crystal, symmetry, system, theory, result, expt.
BaMg2P2, No. 164, -, DFT-PBEsol, electron effective mass m* 0.38 m0, -
Ge8SSe4Te3, No. 6, under uniaxial strain of +1.5% in the [010] direction, DFT (r2SCAN), electron effective mass m* 0.27 m0, -
MoCo2, Fd-3m, -, DFT (LDA), density of states within about 0.2 eV of the Fermi energy 1.843 states/eV per atom; largest local magnetic moment (spin contribution) 0.001 μB, -
tin dioxide, No. 137, -, GW (G₀W₀@PBE), computed bandgap 1.79 eV, SnO2 (phase not stated): band gap 3.6 eV (macroscopic bulk)